Computed values

| crystal | symmetry | system | method | remark | result |
|---|---|---|---|---|---|
| Ca3WO6 | C2/m | -3% uniaxial strain along [100] | r2SCAN meta-GGA | - | lowest optical-branch frequency at the BZ center (negative for an imaginary mode) 15.70 1/cm; average high-frequency dielectric constant 4.061; directionally averaged long-wavelength refractive index 2.015 |
| CNVW | Amm2 | - | DFT (PBEsol) | - | lowest optical-branch frequency at the BZ center (negative for an imaginary mode) 186.8 1/cm; electron-phonon coupling parameter 0.095; electron mean free path at 300 K 24.32 nm |
| S₂Sc₃ | R3̄m | [0001] axis strained uniaxially by +2.4% | r2SCAN meta-GGA | - | electronic DOS in a window of about ±0.2 eV centered on the Fermi energy 0.857 states/eV per atom; free-carrier plasma energy averaged over all directions 2.392 eV; Drude ħω_p (ab-plane component) 2.208 eV; intraband plasma energy for polarisation parallel to the c axis 2.722 eV; product of resistivity and electron mean free path, averaged over directions 21.89 10⁻¹⁶ Ω m²; (ρλ)_ab 24.20 10⁻¹⁶ Ω m² |
| Ba2RuZnO6 | Fm-3m | -1% uniaxial strain along [111] | PBEsol+SOC | not the ground state | electronic DOS in a window of about ±0.2 eV centered on the Fermi energy 0.525 states/eV per atom; maximum site-projected spin moment 1.176 Bohr magnetons; maximum magnitude of the site-projected orbital moment 0.056 Bohr magnetons |
| Pt₂ZnZr | P4/mmm | - | r2SCAN+SOC | - | theoretical electronic band gap 0.00 eV |
| Ag₃Au₂In | P6̄m2 | - | DFT (PBEsol) | - | ΔHf 0.00 eV/atom |
| EuLa₃Po₄ | Pm3̄m | - | DFT (PBEsol) | - | bulk modulus B 50 GPa |
| ordered Cd₀.₇₅Hg₀.₂₅SbAs₀.₇₅P₀.₂₅ | R3m | - | SOGGA | - | mean atomic volume 23.4 Å3/atom |